Simulation summary

* bare W(110) vs. amorphous Si3N4, NH2 and NH densities 4.3 and 4.3 nm⁻², initial uptake of tetrakis(dimethylamido)hafnium after the inhibitor benzaldehyde (100 Pa; a layer with a one-molecule gap in each cell wherever it stays), precursor supplied at 10 Pa: transition-state theory on optB88-vdW//r2SCAN+rVV10 (no better than guessing on published processes) (remark: r2SCAN+rVV10 missed its lab check on sticking probabilities; first steps on ideal surfaces, not a film's selectivity; one patch of a glass that a learned potential made; the slab has a lower form; this approach missed its lab check on selectivity; uptake on W(110) may be too high) log10 of the uptake rate ratio of W(110) to Si3N4 at 150 °C 0.3, log10 of the uptake rate ratio of W(110) to Si3N4 at 250 °C 1.9, log10 of the uptake rate ratio of W(110) to Si3N4 at 350 °C 2.5